Simulation summary

Q: What does HSE06@PBE give for SnSi$_{2}$O$_{6}$ (C222)?
A: The computed band gap is 5.1 eV.

Q: What does GGA-PBEsol give for ordered Cd$_{0.5}$Hg$_{0.5}$Se (C2)?
A: The computed smallest direct gap is 0.506 eV.

Task: estimate the GGA-PBEsol result for a sheet of FeTaSe4 (+2.4% uniaxial strain along a shortest lattice vector).
Answer: density of states within about 0.2 eV of the Fermi level 0.297 states/eV per atom

Q: What does GFN1-xTB (tight binding) give for CoNiSi$_{4}$ (P4/mmm) (+1.5% biaxial strain in the (001) plane)?
A: The energy relative to the unstrained cell is 2.412 meV/atom and the mean in-plane stress, positive in tension is 1.987 GPa.